Compound, Symmetry, Functional, Remark, Result
TaAlPtO₆, P4₂nm, DFT (r2SCAN), signs depend on the cell's orientation, piezoelectric strain coefficient (d15) 2.1 pC/N; piezoelectric strain coefficient (d31) 0.9 pC/N; piezoelectric strain coefficient (d33) -2.2 pC/N
ordered In₀.₁₂₅Al₀.₈₇₅N, Cm, DFT (r2SCAN), signs depend on the cell's orientation, piezoelectric strain coefficient (d11) 4.9 pC/N; piezoelectric strain coefficient (d12) -2.2 pC/N; piezoelectric strain coefficient (d13) -2.2 pC/N; piezoelectric strain coefficient (d15) 0.1 pC/N; piezoelectric strain coefficient (d24) 1.3 pC/N; piezoelectric strain coefficient (d26) -3.2 pC/N
MnLi₃O₄, Pmn2₁, r2SCAN+U and HSE06, signs depend on the cell's orientation, piezoelectric strain coefficient (d15) 5.1 pC/N; piezoelectric strain coefficient (d24) 5.9 pC/N; piezoelectric strain coefficient (d31) 5.9 pC/N; piezoelectric strain coefficient (d32) 4.8 pC/N; piezoelectric strain coefficient (d33) -12.1 pC/N
monoclinic CdO₂H₂, -, DFT (r2SCAN), signs depend on the cell's orientation, piezoelectric strain coefficient (d31) 15.1 pC/N; piezoelectric strain coefficient (d32) -4.1 pC/N; piezoelectric strain coefficient (d33) -15.1 pC/N; piezoelectric strain coefficient (d35) -19.8 pC/N
GaBaSb, P3m1, r2SCAN+rVV10 and r2SCAN, signs depend on the cell's orientation, piezoelectric strain coefficient (d15) 4.1 pC/N; piezoelectric strain coefficient (d22) -14.7 pC/N; piezoelectric strain coefficient (d31) -5.8 pC/N; piezoelectric strain coefficient (d33) 3.1 pC/N
La5InSe8, I-4, r2SCAN+rVV10 and r2SCAN, signs depend on the cell's orientation, piezoelectric strain coefficient (d14) -13.6 pC/N; piezoelectric strain coefficient (d15) -9.8 pC/N; piezoelectric strain coefficient (d31) 0.9 pC/N; piezoelectric strain coefficient (d36) -15.0 pC/N
Ge₂Ta₂O₁₂S, Cc, DFT (r2SCAN), signs depend on the cell's orientation, piezoelectric strain coefficient (d31) -2.3 pC/N; piezoelectric strain coefficient (d32) -0.9 pC/N; piezoelectric strain coefficient (d33) 1.3 pC/N; piezoelectric strain coefficient (d35) 4.3 pC/N
CrBeCe₃S₇, P6₃, r2SCAN+U and PBEsol+U, signs depend on the cell's orientation, piezoelectric strain coefficient (d14) -2.5 pC/N; piezoelectric strain coefficient (d15) 4.5 pC/N; piezoelectric strain coefficient (d31) 5.3 pC/N; piezoelectric strain coefficient (d33) -19.4 pC/N
MnP4, Cc, DFT (r2SCAN), signs depend on the cell's orientation, piezoelectric strain coefficient (d11) -0.2 pC/N; piezoelectric strain coefficient (d12) 0.1 pC/N; piezoelectric strain coefficient (d13) -0.1 pC/N; piezoelectric strain coefficient (d15) -0.1 pC/N; piezoelectric strain coefficient (d24) 0.2 pC/N; piezoelectric strain coefficient (d26) 0.2 pC/N
ordered Hf₀.₈₇₅Ti₀.₁₂₅O₂, P1, DFT (r2SCAN), signs depend on the cell's orientation, piezoelectric strain coefficient (d11) 4.9 pC/N; piezoelectric strain coefficient (d12) -6.9 pC/N; piezoelectric strain coefficient (d13) -8.3 pC/N; piezoelectric strain coefficient (d14) -10.5 pC/N; piezoelectric strain coefficient (d15) 7.8 pC/N; piezoelectric strain coefficient (d16) 0.0 pC/N
InSbS, Cm, r2SCAN+rVV10 and r2SCAN, signs depend on the cell's orientation, piezoelectric strain coefficient (d31) 6.1 pC/N; piezoelectric strain coefficient (d32) 0.2 pC/N; piezoelectric strain coefficient (d33) -23.9 pC/N; piezoelectric strain coefficient (d35) -11.4 pC/N
Ga₄GeS₇, Pc, DFT (r2SCAN), signs depend on the cell's orientation, piezoelectric strain coefficient (d31) 1.5 pC/N; piezoelectric strain coefficient (d32) 1.0 pC/N; piezoelectric strain coefficient (d33) 1.8 pC/N; piezoelectric strain coefficient (d35) 5.5 pC/N
ordered Mg₀.₅Hg₀.₅S, R3m, DFT (r2SCAN), signs depend on the cell's orientation, piezoelectric strain coefficient (d15) 3.1 pC/N; piezoelectric strain coefficient (d22) 9.8 pC/N; piezoelectric strain coefficient (d31) 4.3 pC/N; piezoelectric strain coefficient (d33) -8.9 pC/N
AlZnPS, R3m, DFT (r2SCAN), signs depend on the cell's orientation, piezoelectric strain coefficient (d15) 0.4 pC/N; piezoelectric strain coefficient (d22) -0.2 pC/N; piezoelectric strain coefficient (d31) 0.1 pC/N; piezoelectric strain coefficient (d33) 1.3 pC/N
ordered Hf₀.₇₅Zr₀.₂₅O₂, P1, DFT (r2SCAN), signs depend on the cell's orientation, piezoelectric strain coefficient (d21) -2.0 pC/N; piezoelectric strain coefficient (d22) -1.7 pC/N; piezoelectric strain coefficient (d23) -3.6 pC/N; piezoelectric strain coefficient (d24) 0.5 pC/N; piezoelectric strain coefficient (d25) 0.3 pC/N; piezoelectric strain coefficient (d26) 1.9 pC/N
Al₂AuAgO₄, P6̄m2, DFT (r2SCAN), signs depend on the cell's orientation, piezoelectric strain coefficient (d22) -0.2 pC/N
Ca5Co2Sc2O12, C2, r2SCAN+U and HSE06, signs depend on the cell's orientation, piezoelectric strain coefficient (d14) 0.6 pC/N; piezoelectric strain coefficient (d16) -1.5 pC/N; piezoelectric strain coefficient (d21) 0.2 pC/N; piezoelectric strain coefficient (d22) 0.2 pC/N; piezoelectric strain coefficient (d23) 0.3 pC/N; piezoelectric strain coefficient (d25) -0.5 pC/N
Ag₂BaSiSe₂S₂, C2, r2SCAN+rVV10 and r2SCAN, signs depend on the cell's orientation, piezoelectric strain coefficient (d14) -1.7 pC/N; piezoelectric strain coefficient (d16) -5.2 pC/N; piezoelectric strain coefficient (d21) -1.8 pC/N; piezoelectric strain coefficient (d22) 0.9 pC/N; piezoelectric strain coefficient (d23) -1.2 pC/N; piezoelectric strain coefficient (d25) 12.0 pC/N
Nd₄Na₅Ge₄O₁₆F, I4̄, DFT (r2SCAN), signs depend on the cell's orientation, piezoelectric strain coefficient (d14) -1.3 pC/N; piezoelectric strain coefficient (d15) -1.1 pC/N; piezoelectric strain coefficient (d31) -1.3 pC/N; piezoelectric strain coefficient (d36) -5.5 pC/N
Zn₂BO₄H, P2₁, DFT (r2SCAN), signs depend on the cell's orientation, piezoelectric strain coefficient (d14) 10.9 pC/N; piezoelectric strain coefficient (d16) -8.1 pC/N; piezoelectric strain coefficient (d21) 1.5 pC/N; piezoelectric strain coefficient (d22) -6.0 pC/N; piezoelectric strain coefficient (d23) -8.7 pC/N; piezoelectric strain coefficient (d25) 10.2 pC/N
ordered Ga₀.₂₅Al₀.₇₅P, P4̄3m, DFT (r2SCAN), signs depend on the cell's orientation, piezoelectric strain coefficient (d14) -0.5 pC/N
Bi₂Ni₄Hf₃Sb₂, I4̄2m, DFT (r2SCAN), signs depend on the cell's orientation, piezoelectric strain coefficient (d14) -1.1 pC/N; piezoelectric strain coefficient (d36) 0.0 pC/N
ZnMnIn4S8, Cm, r2SCAN+rVV10 and PBEsol+U, signs depend on the cell's orientation, piezoelectric strain coefficient (d31) -0.7 pC/N; piezoelectric strain coefficient (d32) -1.0 pC/N; piezoelectric strain coefficient (d33) 1.2 pC/N; piezoelectric strain coefficient (d35) 1.7 pC/N
CdGeN₂, I4̄2d, DFT (r2SCAN), signs depend on the cell's orientation, piezoelectric strain coefficient (d14) 5.3 pC/N; piezoelectric strain coefficient (d36) 5.5 pC/N
Bi2MnInO6, P1, r2SCAN+U and HSE06, signs depend on the cell's orientation, piezoelectric strain coefficient (d31) -6.7 pC/N; piezoelectric strain coefficient (d32) -6.5 pC/N; piezoelectric strain coefficient (d33) 29.1 pC/N; piezoelectric strain coefficient (d34) 7.3 pC/N; piezoelectric strain coefficient (d35) -8.2 pC/N; piezoelectric strain coefficient (d36) -1.0 pC/N
Bi2ZnB2O7, Pba2, DFT (r2SCAN), signs depend on the cell's orientation, piezoelectric strain coefficient (d15) -0.4 pC/N; piezoelectric strain coefficient (d24) 6.3 pC/N; piezoelectric strain coefficient (d31) -1.9 pC/N; piezoelectric strain coefficient (d32) 5.4 pC/N; piezoelectric strain coefficient (d33) 0.4 pC/N
TbKGeS₄, P2₁, r2SCAN+rVV10 and r2SCAN, signs depend on the cell's orientation, piezoelectric strain coefficient (d34) -5.7 pC/N; piezoelectric strain coefficient (d36) 1.7 pC/N
Cr₂AuAgSe₄, P6̄m2, r2SCAN and PBEsol+U, signs depend on the cell's orientation, piezoelectric strain coefficient (d22) 0.6 pC/N
Cr₄MnMgSe₈, F4̄3m, r2SCAN and HSE06, signs depend on the cell's orientation, piezoelectric strain coefficient (d14) -2.6 pC/N
Ga₂MgTe₄, I4̄2m, r2SCAN+rVV10 and r2SCAN, signs depend on the cell's orientation, piezoelectric strain coefficient (d14) -4.9 pC/N; piezoelectric strain coefficient (d36) -4.1 pC/N
TaCaO₂N, Pmc2₁, DFT (r2SCAN), signs depend on the cell's orientation, piezoelectric strain coefficient (d15) 7.4 pC/N; piezoelectric strain coefficient (d24) 28.3 pC/N; piezoelectric strain coefficient (d31) -5.7 pC/N; piezoelectric strain coefficient (d32) 10.7 pC/N; piezoelectric strain coefficient (d33) 17.5 pC/N
Zr2RuPdBi2, I-42d, DFT (r2SCAN), signs depend on the cell's orientation, piezoelectric strain coefficient (d14) 11.8 pC/N; piezoelectric strain coefficient (d36) 16.8 pC/N